Computed values

## LiBi (No. 123)
RPBE results
remark: not checked against measurements
Fermi surface area summed over both spins: 29.4 Å⁻²
mean Fermi velocity: 13.9 ×10⁵ m/s
density of states at the Fermi level: 0.345 states/(eV atom)

## Li$_2$Pd (No. 191)
r2SCAN results
remark: not checked against measurements; the lattice has imaginary phonons at 295 K in one or more functionals
Fermi surface area summed over both spins: 24.0 Å⁻²
mean Fermi velocity: 9.57 ×10⁵ m/s
density of states at the Fermi level: 0.226 states/(eV atom)

## L12 ScGa$_3$ (No. 221)
LAK results
remark: not checked against measurements
Fermi surface area summed over both spins: 31.3 Å⁻²
mean Fermi velocity: 9.69 ×10⁵ m/s
density of states at the Fermi level: 0.406 states/(eV atom)

## YNi$_2$Si$_2$ (No. 139)
r2SCAN results
remark: not checked against measurements
Fermi surface area summed over both spins: 29.6 Å⁻²
mean Fermi velocity: 5.45 ×10⁵ m/s
density of states at the Fermi level: 0.626 states/(eV atom)

## L12 PdCu3 (Pm-3m)
r2SCAN + spin-orbit coupling results
remark: not checked against measurements
Fermi surface area summed over both spins: 36.9 Å⁻²
mean Fermi velocity: 8.52 ×10⁵ m/s
density of states at the Fermi level: 0.386 states/(eV atom)

## Mg$_2$Ni$_3$Si Laves phase
PBEsol results
remark: not checked against measurements
Fermi surface area summed over both spins: 18.2 Å⁻²
mean Fermi velocity: 4.31 ×10⁵ m/s
density of states at the Fermi level: 0.410 states/(eV atom)

## Heusler MgNi2In (Fm-3m)
PBEsol results
remark: not checked against measurements
Fermi surface area summed over both spins: 40.9 Å⁻²
mean Fermi velocity: 6.68 ×10⁵ m/s
density of states at the Fermi level: 0.559 states/(eV atom)

## Nb$_2$B$_3$ (No. 63)
PBEsol results
remark: not checked against measurements
Fermi surface area summed over both spins: 28.8 Å⁻²
mean Fermi velocity: 6.86 ×10⁵ m/s
density of states at the Fermi level: 0.280 states/(eV atom)

## 9R elemental lithium (No. 166)
r2SCAN results
remark: not checked against measurements
Fermi surface area summed over both spins: 31.2 Å⁻²
mean Fermi velocity: 9.16 ×10⁵ m/s
density of states at the Fermi level: 0.472 states/(eV atom)

## TaPd$_2$ (No. 71)
HSE06 results
remark: not checked against measurements
Fermi surface area summed over both spins: 31.6 Å⁻²
mean Fermi velocity: 7.04 ×10⁵ m/s
density of states at the Fermi level: 0.484 states/(eV atom)

## Al2Ti (Cmmm), with the a axis shorter than b
r2SCAN results
remark: not checked against measurements
Fermi surface area summed over both spins: 16.3 Å⁻²
mean Fermi velocity: 4.97 ×10⁵ m/s
density of states at the Fermi level: 0.364 states/(eV atom)

## delta-Ni$_3$Sb, in the setting with a < b
r2SCAN + spin-orbit coupling results
remark: not checked against measurements
Fermi surface area summed over both spins: 35.0 Å⁻²
mean Fermi velocity: 4.41 ×10⁵ m/s
density of states at the Fermi level: 0.711 states/(eV atom)

## WRh$_3$ (No. 194)
r2SCAN + spin-orbit coupling results
remark: not checked against measurements
Fermi surface area summed over both spins: 29.3 Å⁻²
mean Fermi velocity: 4.12 ×10⁵ m/s
density of states at the Fermi level: 0.769 states/(eV atom)

## B20 RhSi (P213)
LAK results
remark: not checked against measurements
Fermi surface area summed over both spins: 3.94 Å⁻²
mean Fermi velocity: 3.35 ×10⁵ m/s
density of states at the Fermi level: 0.123 states/(eV atom)

## B2 MgAg (Pm-3m)
LAK results
remark: not checked against measurements
Fermi surface area summed over both spins: 33.2 Å⁻²
mean Fermi velocity: 14.2 ×10⁵ m/s
density of states at the Fermi level: 0.269 states/(eV atom)

## C49 titanium disilicide
LAK results
remark: not checked against measurements
Fermi surface area summed over both spins: 13.5 Å⁻²
mean Fermi velocity: 5.25 ×10⁵ m/s
density of states at the Fermi level: 0.244 states/(eV atom)

## HfBe2 (P6/mmm)
r2SCAN results
remark: not checked against measurements; the lattice has imaginary phonons at 295 K in one or more functionals
Fermi surface area summed over both spins: 33.8 Å⁻²
mean Fermi velocity: 5.69 ×10⁵ m/s
density of states at the Fermi level: 0.493 states/(eV atom)

## cuprostibite (dicopper antimonide)
HSE06 results
remark: not checked against measurements
Fermi surface area summed over both spins: 25.8 Å⁻²
mean Fermi velocity: 11.9 ×10⁵ m/s
density of states at the Fermi level: 0.225 states/(eV atom)

## AlB2-type magnesium diboride (No. 191)
TASK results
remark: not checked against measurements
Fermi surface area summed over both spins: 31.9 Å⁻²
mean Fermi velocity: 10.1 ×10⁵ m/s
density of states at the Fermi level: 0.201 states/(eV atom)

## half-Heusler MgNiBi
RPBE results
remark: not checked against measurements
Fermi surface area summed over both spins: 24.5 Å⁻²
mean Fermi velocity: 6.86 ×10⁵ m/s
density of states at the Fermi level: 0.492 states/(eV atom)

## tetragonal pentamolybdenum trisilicide (No. 140)
TASK results
remark: not checked against measurements
Fermi surface area summed over both spins: 19.0 Å⁻²
mean Fermi velocity: 4.10 ×10⁵ m/s
density of states at the Fermi level: 0.450 states/(eV atom)

## LuNiC$_2$ (No. 38)
r2SCAN results
remark: not checked against measurements; the lattice has imaginary phonons at 295 K in one or more functionals
Fermi surface area summed over both spins: 14.5 Å⁻²
mean Fermi velocity: 4.95 ×10⁵ m/s
density of states at the Fermi level: 0.221 states/(eV atom)

## CaPd2P2 (I4/mmm)
LAK results
remark: not checked against measurements
Fermi surface area summed over both spins: 23.0 Å⁻²
mean Fermi velocity: 7.02 ×10⁵ m/s
density of states at the Fermi level: 0.345 states/(eV atom)

## CoSn-type RhPb
r2SCAN + spin-orbit coupling results
remark: not checked against measurements; the lattice has imaginary phonons at 295 K in one or more functionals
Fermi surface area summed over both spins: 19.3 Å⁻²
mean Fermi velocity: 7.70 ×10⁵ m/s
density of states at the Fermi level: 0.364 states/(eV atom)